DFT (r2SCAN) run on amorphous InGaZnO4, O atom (bonded to 1 In, 2 Ga and 1 Zn; 2.65 Å from the defect) at an O vacancy holding two H (charge +2; as one H on metal and a hydroxyl; the missing O was bonded to 2 Ga and 1 Zn; nearest metals Ga at 2.0 Å, Zn at 2.1 Å, Ga at 2.5 Å, Ga at 3.1 Å and In at 3.4 Å) (remark: not checked against measurements; a learned potential made the glass; without the cell's charged background, about 0.2 eV higher per unit of positive charge; with the core hole its sign may differ) finished: initial-state O 1s core-level binding energy shift relative to the O average in the defect-free film = 0.54 eV, change in the atom's initial-state O 1s binding energy on introducing the defect = 0.21 eV